RPBE//r2SCAN+rVV10 gives the etch step *WCl3 + *Cl → WCl4(g) (the W is an adatom, and takes Cl from the terrace) on W(110) with 0.9 Cl per nm² on its terrace (1.13 nm² cell) (remark: not checked against measurements; a structure isn't fully relaxed; the open-shell product is less sure) a desorption energy of the gaseous product relative to its most stable adsorbed state found of 3.29 eV.
ωB97M-V//r2SCAN+rVV10 predicts that the etch step *TiF2 + *O + HF(g) + HF(g) → *TiF2-F + *O-H + HF(g) (HF splitting its H-F bond over TiF2 and O, with a second HF as the proton's relay) on TiO2(110) (rutile, fluorinated, terminal F: 5.2 nm⁻², bridging F: 5.2 nm⁻²) (initial bond lengths of one Ti at the site: Ti–O 1.86, 1.90, 1.90, 2.02 Å and Ti–F 1.97, 1.97 Å, 1.15 nm² cell) (remark: not checked against measurements; a better way to the gas may need less; sensitive to the slab's thickness; the surface is metastable, as it has a lower form) has an energy change on desorption of the gaseous product of 0.33 eV.